{"compound": "K2NiF4-type Ca2SiO4", "system": "Ni at the Ca position (Ni(Ca)), 25% Ni", "method": "PBEsol", "calculated gap between filled and empty levels [eV]": 0.450}
{"compound": "In3Ga4P3As4", "space_group": "Cm", "system": "Se at the P position (Se(P)) (site 2 of 3), 1 in 9", "method": "HSE06", "calculated gap between filled and empty levels [eV]": 0.000}
{"compound": "NbGaF6", "space_group": "R-3", "system": "vanadium at the Nb position, 1 in 4", "method": "HSE06", "calculated gap between filled and empty levels [eV]": 2.116}
{"compound": "CsRb2IrO4", "space_group": "I-4m2", "system": "F substituting for O, 1 in 16", "method": "HISS", "calculated gap between filled and empty levels [eV]": 1.933, "net spin moment of the cell [μB]": 7, "largest spin moment on one atom [μB]": 0.840}